We ran r²SCAN+rVV10 on the band of the O-H stretch of weakly hydrogen-bonded OH bonded to Si (the lower in wavenumber of 2 such; one mode per cell) at the reacting site before the step O-SiMe3* + MoO2Cl2 → O-MoO2Cl* + SiMe3Cl (earlier: SiMe3(NMe2) binds at O-H and loses NMe2 as HNMe2) on α-cristobalite SiO2(101) with 4.9 single silanols per nm² (1.6 nm² cell) (remark: such values missed their lab check in r2SCAN+rVV10; rough for a hydrogen-bonded group) and found that its anharmonicity-corrected wavenumber (Morse model) is 3499 1/cm.

When the band of the S-H stretch of hydrogen-bonded SH2 bonded to Zn (the lower in wavenumber of 2 such; one mode per cell) at the reacting site before the step S-H* + HfCl4 → S-HfCl3* + HCl on zinc-blende ZnS(110), with one H2S for each top Zn, a third of them split into SH and H (1.2 nm² cell) is calculated with r²SCAN+rVV10 (remark: rough for a hydrogen-bonded group), the anharmonicity-corrected wavenumber (Morse model) is 1879 1/cm.

When the band of the O-H stretch of weakly hydrogen-bonded OH bonded to two Al (the lower in wavenumber of 2 such; one mode per cell) at the reacting site before the step O-SiMe3* + AlMe3 → O-AlMe2* + SiMe4 (earlier: SiMe3(NMe2) binds at O-H and loses NMe2 as HNMe2) on hydroxylated α-Al2O3(0001), with 15.3 bridging OH per nm² (1.4 nm² cell) is calculated with r²SCAN+rVV10 (remark: such values missed their lab check in r2SCAN+rVV10; rough for a hydrogen-bonded group), the anharmonicity-corrected wavenumber (Morse model) is 3662 1/cm.